Simulation summary

Formula; System; Functional; new fluorine–zinc bond length in the product [angstrom]; new tantalum–oxygen bond length in the product [angstrom]
bare (10-10) surface of wurtzite ZnO; ligand transfer O* + TaF5 → O-TaF4* + F*, which hands F to a top Zn atom (originally bonded to 3 O), lateral cell area of 1.34 nm²; r2SCAN+rVV10; 1.91; 2.03